When RbKMn2Cl6 (Cmmm) is calculated with r2SCAN+rVV10, the total magnetic moment per atom is 1.00 μ_B/atom.

When Sn_{Si} in Ti4SiN3 (P6_3/mmc, No. 194) (25% Sn doping) is calculated with DFT-LDA, the DOS within ~0.4 eV of E_F is 0.473 states/eV per atom.

When Nb8CN4 (P4/mmm, No. 123) is calculated with DFT (PBEsol), the formation energy from the elements is -0.94 eV/atom.

We ran DFT (PBEsol) on SrNi2F6 (P-31m, No. 162) and found that its bulk modulus is 78 GPa.

We ran HSE06 hybrid DFT on MnRe5Cd2Ge4 (Cmmm) (remark: not the ground state; doubtful: the cell and its end members may not have kept one structure) and found that its alloy formation enthalpy from the P6/mmm parent compounds Mn3CdGe2 and Re3CdGe2 is -45.71 meV atom⁻¹.

We ran DFT (PBEsol) on As substituting for Fe in MnFe2Si (Fm-3m) (1 in 16) and found that its DOS within ~0.4 eV of E_F is 0.833 states/eV per atom, its spin polarization near E_F is 71.40 %, its total spin magnetic moment of the cell is 27 Bohr magnetons and its largest on-site spin moment is 2.438 Bohr magnetons.

We ran r2SCAN-L on MgPt3O6 (Cmmm) and found that its calculated maximum gap around the Fermi energy is 0.414 eV and its calculated E_LUMO − E_HOMO is 0.414 eV.

When Pb6SnS7 (R-3, No. 148) is calculated with optB86b-vdW, the calculated maximum gap around the Fermi energy is 0.247 eV and the calculated E_LUMO − E_HOMO is 0.247 eV.

We ran r2SCAN meta-GGA on Si_{N} in CuCNS (P6_3mc, No. 186) (1 out of 8) and found that its ΔE_sub is 3.44 eV.

We ran HSE06 hybrid DFT on Na6H2Cl3F (Cm, No. 8) and found that its formation energy from the elements is -1.46 eV/atom.

We ran PET-OMAD-S (machine-learned potential) on Pb3SnS3Se (R3m, No. 160) and found that its formation energy from the elements is -0.52 eV/atom.

When a (11-20)-oriented MgV4GaC2 surface (P-6m2, No. 187) (7.3 Å thick) is calculated with r2SCAN meta-GGA, the electron work function is 3.63 eV.

We ran HISS on V_{N}^× in HgZnC4N4S4 (P1, No. 1) (28-site supercell) and found that its calculated E_LUMO − E_HOMO is 1.766 eV, its total spin magnetic moment of the cell is 1 Bohr magnetons and its largest on-site spin moment is 0.347 Bohr magnetons.

We ran HSE06 hybrid DFT on O_{i}^× in MoPd9Ag2 (P4/mmm, No. 123) (24-atom cell, chemical potentials of the pure elements) (remark: doubtful: it includes the strain energy of another functional's geometry) and found that its defect formation enthalpy ΔH_f is 0.43 eV.

We ran DFT-LDA on Hg_{Ga} in Ni3Zn3Ga (R-3m, No. 166) (1 out of 4) (remark: doubtful: it includes the strain energy of another functional's geometry) and found that its ΔE_sub is 0.96 eV.

We ran PBEsol+DMFT on Pd4AgSn (C2/m, No. 12) and found that its long-time d-shell moment in the paramagnet (maximum over sites) is 0.015 Bohr magnetons, its largest unscreened (instantaneous) d-shell local moment is 0.641 Bohr magnetons and its m*/m_band is 1.030.